DFT results

Q: What does PBEsol (partly with r2SCAN force constants) + T-matrix and Boltzmann transport give for a Sc-on-Ga substitution (ScGa) in β-gallium oxide (octahedral Ga site, neutral charge state, directionally averaged) (remark: the same calculation in r2SCAN missed its lab check)?
A: The defect concentration at which κ_latt(300 K) is 10% below its defect-free value is 4.1e+20 cm⁻³.

Task: estimate the r2SCAN + T-matrix and Boltzmann transport result for Sb on B's site in BN (F-43m) (charge +1, 1 unpaired electron, no free-carrier scattering) (remark: this method missed its lab check on dopants that give free carriers; the defect's scattering is probably a little low; leaves out scattering by the defect's spin or reorientation).
Answer: defect concentration at which κ_latt(300 K) is 10% below its defect-free value 2.3e+18 cm⁻³ and defect concentration at which κ_latt(300 K) is 50% below its defect-free value 3.9e+19 cm⁻³

Task: estimate the HSE06 (partly with r2SCAN force constants) + T-matrix and Boltzmann transport result for a Ba-on-C substitution (BaC) in 3C-silicon carbide (F-43m, No. 216) (defects of charge +4, ignoring scattering from mobile carriers) (remark: the same calculation in r2SCAN missed its lab check on dopants that give free carriers; the defect's scattering is probably a little low; from a small supercell, whose images affect the defect strongly).
Answer: defect concentration at which κ_latt(300 K) is 10% below its defect-free value 2.1e+18 cm⁻³ and defect concentration at which κ_latt(300 K) is 50% below its defect-free value 3e+19 cm⁻³

Task: estimate the r2SCAN + T-matrix and Boltzmann transport result for interstitial C in diamond cubic Si (Fd-3m) (neutral) (remark: this method missed its lab check; rough, as its electronic state depends on the k-points; rough, as an atom is too loosely held to be harmonic).
Answer: defect concentration at which κ_latt(300 K) is 10% below its defect-free value 3.1e+18 cm⁻³ and defect concentration at which κ_latt(300 K) is 50% below its defect-free value 6e+19 cm⁻³